Calculated properties

Q: What does ωB97X-D3(BJ) give for the precomplex for the vapor-phase conversion of HfI₄ and Si(NH₂)(OSiH₃)₃ into Hf(NHSi(OSiH₃)₃)I3 and HI (singlet; second reactant: a molecular model of an amino group on oxide; surface modeled: silicon oxynitride)?
A: The d(H–I) for the bond formed by the reaction is 3.02 Å and the H–I Mayer BO (bond made in the reaction) is 0.00.

Task: estimate the PBEsol result for a (100)-oriented TiO₂/SnO₂ superlattice in the rutile structure (1 and 1 cation planes in turn, stress-free, space group Cmm2, the ideal rutile cell's axes, single domain at 0 K and fixed strain) (remark: the same calculation in r2SCAN+rVV10 missed its lab check; undoped rutile TiO2 comes out much too soft).
Answer: average total (electronic + ionic) dielectric constant 29.2, ε⊥(ω = 0) normal to the layers 22.6, static dielectric constant along a 22.6, static dielectric constant along b 22.6 and c-axis static κ 42.4

Q: What does r²SCAN give for cation-deficient wurtzite AlN with 2.08% of cation sites vacant to compensate Zr on 6.25% of cation sites ((0001) film, in-plane biaxial strain -1%, a single quasi-random Al₄₄Zr₃N₄₈ configuration) (remark: the same calculation in r2SCAN+rVV10 missed its lab check)?
A: The thickness-extensional coupling factor squared, k_t² is 10.2 %.

Task: estimate the BEEF-vdW on rescaled rev-vdW-DF2 geometries result for a substitutional S atom in the topmost atomic layer of the stepped Ir(211) surface (S displaced from the lattice site after relaxation) (remark: the same calculation in rev-vdW-DF2 missed its lab check on pure metals).
Answer: substitutional formation energy E_f (μ_S from gaseous H₂S minus H₂, μ_Ir from bulk solid Ir) -1.54 eV and segregation energy ΔE_seg referenced to a like site 4.6 Å beneath the surface (negative values favour this site) -4.10 eV

Task: estimate the PBEsol on rescaled r2SCAN geometries result for a free-standing 0.66 nm diameter [110] nanowire of aluminum (Al) in Fm3̄m (6 atoms per unit cell) (remark: this method missed its lab check on elements' work functions).
Answer: work function 4.38 eV

Q: What does r²SCAN give for H trapped at a vacancy of Ti in dititanium nitride (Ti₂N) in P4₂/mnm (H adjacent to 3 Ti and 1 N, including the cost of creating the Ti vacancy, relative to gas-phase H₂ and pure titanium) (remark: not checked against measurements)?
A: The E_sol (no ZPE) is 2.98 eV and the zero-point-corrected energy of solution ΔE_sol is 3.02 eV.

Q: What does HISS give for O vacancy decorated with 2 H atoms near the amorphous Al₂O₃/amorphous InGaZn₄O₇ interface (in the amorphous Al₂O₃, 1.9 Å away from interface 1) (remark: one site in one model; a lower structure may be missing; not checked against measurements)?
A: The −ΔE for the capture of 2 free H atoms, with q = +2 before and after capture is 4.29 eV and the energy released on binding 2 free H atoms, for EF = E_CBM of amorphous InGaZn₄O₇ is 4.29 eV.

Task: estimate the RPBE on rescaled r2SCAN geometries result for a free-standing 0.84 nm thick (001) film of NiSi in Pnma (12 atomic layers, both faces Si-terminated and cut 0.59 Å above the next Ni layer, with 5.9 N atoms/nm² adsorbed in an ordered layer on the top face) (remark: this method missed its lab check on elements' work functions).
Answer: average work function of the top and bottom surfaces 4.64 eV